First-principles data

At the r2SCAN+rVV10 shifted to the HSE06 gap level, C12H10Cl2N4Zn [C2/c] shows a n(0) of 1.78, an electronic dielectric constant of 3.17, a real part of the complex refractive index at 589 nm of 1.83, a static electronic birefringence of 0.160, a birefringence at 589 nm of 0.184 and an Abbe coefficient of 22.

According to r2SCAN+U, Sr2FeAmO6 [Fm-3m] has a magnetisation μ_0M of 0.77 T.

At the r²SCAN level, V2CrPd9 [P4/mmm] shows a bulk modulus of 174 GPa.

At the r²SCAN level, the Mössbauer hyperfine parameters of 119Sn in SrCaSn3 [Cmcm] shows a mean IS (vs. CaSnO3 or SnO2) of 2.20 mm/s.

According to r²SCAN, Pd4Au4Zn [I4/mmm] has a CIELAB lightness L* of 80, a color coordinate a* of 1, a color parameter b* of 6 and a CIELAB chroma C* of 6.

At the r²SCAN level, Ti6FeSb2 [P-62m] shows a CIELAB lightness L* of 76, a color coordinate a* of 3, a color parameter b* of 1 and a CIELAB chroma C* of 3.

At the r2SCAN+rVV10 level, Cs3AsSe4 [Pnma] shows an electron effective mass along the b axis of 0.60 m0, an electron effective mass along c of 2.4 m0 and an electron effective mass along the a axis of 2.8 m0.

At the r²SCAN level, LiAu2 [Cmcm] shows an electronic density of states at the Fermi level N(E_F) of 0.21 per eV per atom.

According to r2SCAN+rVV10, C9H14Br2N4 [P2_1/m] has an energy above hull (E_hull) of 217 meV per atom, a cohesion energy of 4.42 eV per atom and a ρ of 1.89 g/cm^3.

According to r²SCAN, LiCa2NpO6 [R3] has an average Bader volume of Li of 3.3 Å³, an average Bader volume of Ca of 12.3 Å³, an average Bader volume of Np of 13.0 Å³ and an average Bader volume of O of 15.1 Å³.

According to r²SCAN, Sc3FeCo8 [R3m] has a calculated bandgap energy of 0.00 eV.

At the r2SCAN+rVV10 shifted to the HSE06 gap level, indium antimonide [P4_2/mnm] shows a calculated blueshift of the absorption onset from the bandgap of 0.12 eV, an absorption threshold for vertical transitions at α = 10 μm⁻¹ of 1.94 eV, an α at 589 nm (direct transitions only) of 13 per μm and an ideal solar cell efficiency for a 0.5 μm thick absorber with direct absorption only of 9.7 %.

At the r²SCAN level, Fe2Pt [I4_1/amd] shows an E_f of -0.22 eV per atom.

At the r2SCAN+U level, Sr2LaFe2O7 [I4/mmm] shows an orbital-resolved DOS at E_F for Sr 4d (eV⁻¹ per Sr atom) of 0.004, an orbital-resolved DOS at E_F for La 5d (eV⁻¹ per La atom) of 0.001, an orbital-resolved DOS at E_F for La 4f (eV⁻¹ per La atom) of 0.002, an orbital-resolved DOS at E_F for Fe 3d (eV⁻¹ per Fe atom) of 0.11 and an orbital-resolved DOS at E_F for O 2p (eV⁻¹ per O atom) of 0.093.

At the r²SCAN level, ScTiCu4Zn2 [P4/mmm] shows a mean net atomic charge of Sc from Bader analysis of 1.54 e, a mean net atomic charge of Ti from Bader analysis of 1.37 e, a mean net atomic charge of Cu from Bader analysis of -0.66 e and a mean net atomic charge of Zn from Bader analysis of -0.14 e.

According to r²SCAN, YPdCuSn [F-43m] has a CIELAB lightness L* of 82, a color coordinate a* of -2, a color parameter b* of 21 and a CIELAB chroma C* of 22.

At the r²SCAN level, BaCoIO6 [P312] shows an E_f of -1.39 eV per atom.

At the r2SCAN+rVV10 shifted to the HSE06 gap level, YInTeSe [R3m] shows a calculated blueshift of the absorption onset from the bandgap of 1.60 eV, an absorption threshold for vertical transitions at α = 10 μm⁻¹ of 2.48 eV, an α at 589 nm (direct transitions only) of 0.056 per μm and an ideal solar cell efficiency for a 0.5 μm thick absorber with direct absorption only of 4.0 %.

At the r²SCAN level, NaZn4Sb3 [P6_3/mmc] shows a Zn 3d orbital occupancy per atom of 10, a Zn 3d-band center vs. E_F (occupied states) of -7.91 eV, a Sb 5s orbital occupancy per atom of 1.8, a Sb 5s-band center vs. E_F (occupied states) of -9.76 eV, a Sb 5p orbital occupancy per atom of 4.5 and a Sb 5p-band center vs. E_F (occupied states) of -2.94 eV.

According to r²SCAN, SrNi12B6 [R-3m] has a bare conduction-electron plasma energy E_p of 3.24 eV, a lowest plasmon energy of 16.86 eV, a localized surface plasmon resonance quality factor −ε_1/ε_2 at 633 nm of 0.33, a solar energy absorption of an opaque layer of 40 %, a daylight transmission at 10 nm thickness of 28 % and a hyperbolic window width of 0.00 eV.

At the r²SCAN level, Mg4Au5Ga [P4/mmm] shows a ρλ along the worst axis of 11.9 ×10⁻¹⁶ Ω m².

At the r²SCAN level, Sc12C5O [C2/m] shows an orbital-resolved DOS at E_F for Sc 3d (eV⁻¹ per Sc atom) of 0.60, an orbital-resolved DOS at E_F for C 2p (eV⁻¹ per C atom) of 0.045 and an orbital-resolved DOS at E_F for O 2p (eV⁻¹ per O atom) of 0.022.

In the lab, Al5O6(BO3) (Cmc21) shows a bulk modulus of 148 GPa (ceramic, 99% dense). At the r²SCAN level, Al5O6(BO3) [Cmc21] shows a dE_g/dP of 25.5 meV/GPa, a calculated ∂E_g/∂(ln V) of -4.39 eV, a calculated rate of change of the minimum vertical gap with the natural logarithm of volume of -4.19 eV and a bulk modulus of 172 GPa.

At the r2SCAN+rVV10 level, CdGa4Sb4S [R3m] shows a shear modulus of elasticity of 30.9 GPa, a Young's modulus E of 78.5 GPa, a Poisson's ratio σ of 0.27, a ρ of 5.44 g/cm^3, a bulk modulus of 56.4 GPa and a universal elastic anisotropy (A_U) of 0.58.